First-principles data

1. CdZn2PBr3 [Pm]: r2SCAN+rVV10 (remark: without LO-TO splitting) highest optical phonon frequency at Γ 402 cm^-1
2. Y2CS [R-3m]: r2SCAN (remark: without LO-TO splitting) highest optical phonon frequency at Γ 477 cm^-1
3. Pb3MgNb2O9 [C2/m]: r2SCAN (remark: without LO-TO splitting) highest optical phonon frequency at Γ 818 cm^-1
4. LaSI [Pmmn]: r2SCAN+D4 (remark: without LO-TO splitting) highest optical phonon frequency at Γ 268 cm^-1
5. NaSrSb [Pnma]: r2SCAN+rVV10 (remark: without LO-TO splitting) highest optical phonon frequency at Γ 191 cm^-1
6. wurtz-stannite Li₂CdSiS₄: r2SCAN (remark: without LO-TO splitting) highest optical phonon frequency at Γ 541 cm^-1
7. B2 Be1 Se4 [Pc, No. 7]: r2SCAN (remark: without LO-TO splitting) highest optical phonon frequency at Γ 646 cm^-1
8. Tl2BaSrF6 [P4mm]: HSE06 (remark: without LO-TO splitting) highest optical phonon frequency at Γ 336 cm^-1
9. Ca1 O6 Pb2 Te1 [R-3, No. 148]: r2SCAN (remark: without LO-TO splitting) highest optical phonon frequency at Γ 722 cm^-1
10. lithium thioantimonate [Pmn2₁, No. 31]: r2SCAN (remark: without LO-TO splitting) highest optical phonon frequency at Γ 407 cm^-1
11. Al1 F6 Lu1 [C2/m, No. 12]: r2SCAN (remark: without LO-TO splitting) highest optical phonon frequency at Γ 661 cm^-1
12. KBiO2 [C2/c]: HSE06 (remark: without LO-TO splitting) highest optical phonon frequency at Γ 561 cm^-1
13. RbNaSiO3 [Aea2]: r2SCAN (remark: without LO-TO splitting) highest optical phonon frequency at Γ 1048 cm^-1
14. Ba2 Ca1 Cl6 [P-62m, No. 189]: r2SCAN+rVV10 (remark: without LO-TO splitting) highest optical phonon frequency at Γ 243 cm^-1
15. lithium fluoroborate [I4₁/amd, No. 141]: r2SCAN (remark: without LO-TO splitting) highest optical phonon frequency at Γ 1093 cm^-1
16. ordered PbTe₀.₅Se₀.₅ [R-3m, No. 166]: LDA (remark: without LO-TO splitting) highest optical phonon frequency at Γ 126 cm^-1